Calculated properties

Compound & Symmetry & Theory & Bandgap (r2SCAN, SOC included) [eV] \\
\hline
orthorhombic Zn$_{2}$(TeO$_{3}$)F$_{2}$ & Pnma & r2SCAN + spin-orbit coupling & 4.31 \\
monoclinic Na$_{2}$BiSbO$_{4}$ & C2 & r2SCAN + spin-orbit coupling & 1.41 \\
monoclinic Ba$_{2}$LaNbO$_{6}$ & C2/m & r2SCAN + spin-orbit coupling & 3.59 \\
tetragonal K$_{3}$TcH$_{8}$ & I-42m & r2SCAN + spin-orbit coupling & 2.62 \\